Simulation summary

[MACE-MPA-0 (machine-learned potential)] trigonal HgMg3S2Te2 (P3m1): shear modulus (VRH average) = 14.53 GPa, VRH Young's modulus = 38.90 GPa, elastic stiffness constant C11 = 64.35 GPa, elastic stiffness constant C12 = 34.89 GPa, elastic stiffness constant C13 = 26.86 GPa, elastic stiffness constant C33 = 57.79 GPa
[PBEsol] trigonal AgCu3Pt2 (P3m1): elastic stiffness constant C33 = 305.6 GPa, elastic stiffness constant C44 = 48.77 GPa, direction-averaged Drude plasma frequency = 6.947 eV, ħω_p,ab = 7.516 eV, ħω_p,c = 5.642 eV, directionally averaged resistivity–mean free path product = 8.647 10⁻¹⁶ Ω m²